Q: What does r2SCAN meta-GGA give for an O atom (bonded to 1 Ga and 2 Zn; 2.75 Å from the defect) at an O vacancy holding one H (charge +1; as H on metal; the missing O was bonded to 2 In and 1 Zn; nearest metals In at 1.9 Å, In at 2.0 Å, In at 3.2 Å, Zn at 3.4 Å and In at 3.4 Å) in low-density amorphous structure of InGaZnO₄ at 5.53 grams per cubic centimetre (remark: such values missed their lab check; a learned potential made the glass; includes a lasting rearrangement of the glass)?
A: The ¹⁷O NMR quadrupolar coupling parameter C_Q is 4.31 MHz and the quadrupolar asymmetry parameter η_Q is 0.57.